Calculated properties

Task: estimate the PBEsol result for Ba2V3O9 (P21) (remark: without LO-TO splitting).
Answer: highest-frequency Γ mode without LO–TO splitting 913 cm^-1

Q: What does rigid-ion Morse (force field) give for MnSiO₃ (R3̄) (-0.8% isotropic strain within the (0001) plane) (remark: without LO-TO splitting)?
A: The highest-frequency Γ mode without LO–TO splitting is 909 cm^-1.

Q: What does r2SCAN give for Ga3InS6 (R3) (remark: without LO-TO splitting)?
A: The highest-frequency Γ mode without LO–TO splitting is 364 cm^-1.

Q: What does PBEsol give for wolframite-type ScTaO₄ (P2/c) (uniaxial strain ∥ [010]: -1%) (remark: without LO-TO splitting)?
A: The highest-frequency Γ mode without LO–TO splitting is 819 cm^-1.

Q: What does PBEsol give for SrCaBi2O6 (R3) (-0.75% biaxial strain in the (10-10) plane) (remark: without LO-TO splitting)?
A: The highest-frequency Γ mode without LO–TO splitting is 595 cm^-1.

Task: estimate the r2SCAN result for Sc₃As₂Se (Immm) (remark: without LO-TO splitting).
Answer: highest-frequency Γ mode without LO–TO splitting 254 cm^-1

Q: What does PBEsol give for In2Ga5Sb4As3 (Cm) (remark: without LO-TO splitting)?
A: The highest-frequency Γ mode without LO–TO splitting is 243 cm^-1.

Q: What does MACE-MPA-0+D3(BJ) (machine-learned potential) give for LiSr₂AgO₄ (P4/mmm) (uniaxial strain ∥ [001]: -3%) (remark: without LO-TO splitting)?
A: The highest-frequency Γ mode without LO–TO splitting is 546 cm^-1.